{"formula": "Ti₇C₂N₅", "sg": "C2/m, no. 12", "case": "48% unlike-species pairs, C2/m ordering", "xc": "DFT (PBEsol)", "electronic density of states near the Fermi level (within about 0.4 eV) [states/eV per atom]": 0.346, "energy difference ΔE with respect to the C2/m arrangement having 52% dissimilar-atom pairs [meV atom⁻¹]": 2.737}